DFT results

formula	functional	minimum adatom–P distance at the TS of the lowest-barrier hop [Å]	elevation above the unadsorbed surface's outermost atom at the activated state of the easiest hop [Å]	q_Bader(TS), lowest-barrier hop [e]	magnitude of the adatom's Hirshfeld magnetic moment (spin only) at the easiest hop's transition state [Bohr magnetons]
a single Pb adatom on bare InP(110)	r2SCAN+rVV10	2.78	1.60	0.44	0.02